TiTaWPt in F-43m by PET-MAD-S 1.6 (machine-learned potential) => bulk modulus B0 206 GPa
Sr6ZrO8 in Fm-3m by PBEsol => polycrystalline Poisson's ratio ν (Hill average) 0.240, longitudinal acoustic velocity (polycrystalline average) 5.939 km/s, S-wave velocity of the polycrystalline material 3.472 km/s, elastic Debye temperature θD 445.6 K
IrSc2 in No. 139 by HSE06 (remark: without LO-TO splitting) => top zone-centre optical mode 291 cm-1
VZr3Hf2N6 in No. 189 by PBEsol => mean atomic volume 11.1 Å^3/atom